First-principles data

Q: What does r2SCAN meta-GGA give for Ta_{Mo} in Ti3Mo2Ni (P4/mmm) (1 out of 8)?
A: The ΔE_sub is 0.4 eV.

Q: What does TM give for N_{O} (site 6 of 6) in Sr2H3B5O11 (C2) (1 out of 22) (remark: doubtful: it includes the strain energy of another functional's geometry)?
A: The ΔE_sub is 4.9 eV.

Q: What does HSE06 hybrid DFT give for Mn substituting for Pt in fluorite-type PtAl2 (Fm-3m) (1 in 8)?
A: The ΔE_sub is 4.1 eV.

Q: What does r2SCAN meta-GGA give for Pb_{Ag} (next to 10 Ag and 2 Sn) in Ag5Sn (R32) (1 out of 20)?
A: The ΔE_sub is 0.5 eV.

Q: What does HSE06 hybrid DFT give for Hg_{Li} in LiLuC2O6 (R-3) (1 out of 4) (remark: doubtful: it includes the strain energy of another functional's geometry)?
A: The ΔE_sub is 5.4 eV.

Q: What does PET-OMat-S (machine-learned potential) give for Zr_{Ta} in TaAu5 (Amm2) (1 out of 6)?
A: The ΔE_sub is -1.4 eV.

Task: estimate the DFT-LDA result for Bi substituting for Se in W2SSeTe2 (P3m1) (1 in 4) (remark: doubtful: it includes the strain energy of another functional's geometry).
Answer: ΔE_sub 2.3 eV

Task: estimate the r2SCAN meta-GGA result for Ti_{Sc} in orthorhombic perovskite ScAlO3 (1 out of 8).
Answer: ΔE_sub 2.3 eV

Task: estimate the GGA-PBEsol result for S_{P} (site 3 of 3) in Ga6P5As (P-4m2) (1 out of 20).
Answer: ΔE_sub 0.5 eV

Task: estimate the GGA-PBEsol result for Sb substituting for Te in NiIn2Te4 (I-4) (1 in 20).
Answer: ΔE_sub 0.5 eV

Q: What does HSE06 hybrid DFT give for Zn_{Pd} in Ta3Pd (Pm-3n) (1 out of 8)?
A: The ΔE_sub is 1.0 eV.

Q: What does DFT-LDA give for Au substituting for Zn in SrIrZn2 (P63/mmc) (1 in 16) (remark: doubtful: it includes the strain energy of another functional's geometry)?
A: The ΔE_sub is 0.2 eV.

Q: What does GGA-PBEsol give for Cd_{Ga} (site 2 of 2) in Ga2AlB2P5 (Cm) (1 out of 10)?
A: The ΔE_sub is 1.4 eV.

Task: estimate the MACE-MPA-0 (machine-learned potential) result for Lu_{Hf} (8-fold site) in Hf3GeO8 (I-42m) (1 out of 12).
Answer: ΔE_sub 1.3 eV

Task: estimate the GGA-PBEsol result for Gd_{Ba} (10-fold site) in BaIrO3 (C2/c) (1 out of 6).
Answer: ΔE_sub -1.1 eV

Q: What does r2SCAN+D3(BJ)-ATM give for Pt_{Si} (site 4 of 5) in 15R-SiC (1 out of 35)?
A: The ΔE_sub is 5.5 eV.

Task: estimate the r2SCAN meta-GGA result for Au_{Ti} (15-fold site) in Ti5Ge3 (P63/mcm) (1 out of 20).
Answer: ΔE_sub 1.5 eV

Task: estimate the MACE-MPA-0 (machine-learned potential) result for Zr substituting for Sc (site 2 of 3) in Sc3InAl2N6 (Pm) (1 in 6).
Answer: ΔE_sub 0.8 eV

Task: estimate the PET-OMat-S (machine-learned potential) result for Al_{Sn} in Ni3Sn (I4/mmm) (1 out of 8).
Answer: ΔE_sub -0.9 eV

Task: estimate the GGA-PBEsol result for La_{Lu} in pyrochlore Lu2Sn2O7 (1 out of 8).
Answer: ΔE_sub -0.1 eV

Task: estimate the AM05 result for La_{Ba} in Ba2LuTaO6 (Fm-3m) (1 out of 8) (remark: doubtful: it includes the strain energy of another functional's geometry).
Answer: ΔE_sub 1.0 eV

Q: What does PET-OMat-S (machine-learned potential) give for Eu_{Ca} in SrCa2Mg9 (R-3m) (1 out of 8)?
A: The ΔE_sub is 0.0 eV.

Task: estimate the r2SCAN meta-GGA result for Cd substituting for Mg in MgMoN2 (P63/mmc) (1 in 8) (remark: doubtful).
Answer: ΔE_sub 4.2 eV

Q: What does PET-OMAD-S (machine-learned potential) give for Sn_{As} (site 4 of 4) in In7GaAs8 (P2) (1 out of 16)?
A: The ΔE_sub is 1.1 eV.